Calculated properties

formula, system, functional, remark, result
planar-constrained hexagonal h-GaN with 25% of the cations replaced by Mg and 25% by Ti, "zero pressure, one Ga24Mg12Ti12N48 SQS", r2SCAN+rVV10, -, effective coordination number of Ga 4.2; mean bond length of Ga 1.995 Å; effective coordination number of Mg 4.7; mean bond length of Mg 2.113 Å; effective coordination number of Ti 4.3; mean bond length of Ti 1.975 Å
Ruddlesden-Popper Sr3Ti2O7 supercell (2 f.u.) in which Pb replaces 1 of the Sr atoms, "stress-free, space group P1, the ideal Ruddlesden-Popper cell's axes a ≤ b, single domain at 0 K and fixed strain", DFT-LDA, "the same calculation in r2SCAN+rVV10 missed its lab check; the cell is polar, so this may be a frozen ferroelectric's response", "permittivity between fields of ±1 MV/cm (along a) 131; polarization induced by 1 MV/cm (along a, in the stiffer sense) 11.38 μC/cm²; energy density stored at 1 MV/cm (along a, in the stiffer sense) 5.24 J/cm³; polarization induced by 1 MV/cm (along a, in the softer sense) 11.62 μC/cm²; energy density stored at 1 MV/cm (along a, in the softer sense) 5.30 J/cm³"